| formula | system | functional | remark | C_Q(¹¹⁵In) [MHz] | asymmetry η_Q of the quadrupole coupling tensor |
|---|---|---|---|---|---|
| amorphous InGaZnO4 | In atom (bonded to 6 O; 3.00 Å from the defect) at interstitial H (charge +1; as a hydroxyl; nearest metals In at 2.5 Å, Ga at 2.5 Å, Zn at 2.5 Å, In at 2.5 Å and In at 3.0 Å) | DFT (r2SCAN) | such values missed their lab check, which had only other elements; a learned potential made the glass | -190 | 0.68 |